Simulation summary

r2SCAN run on BaSrCoNiO5 (Pmmm, orthorhombic), at 8 GPa finished: density of states within about 0.2 eV of the Fermi level = 0.640 states/eV per atom, spin polarisation near the Fermi level = -86.96 %, largest spin moment on one atom = 2.650 μB
r2SCAN run on Cr2SbTe (P-6m2) finished: density of states within about 0.2 eV of the Fermi level = 0.292 states/eV per atom, mean Fermi velocity = 4.549 10⁵ m/s, spin polarisation near the Fermi level = 93.21 %, largest spin moment on one atom = 3.668 μB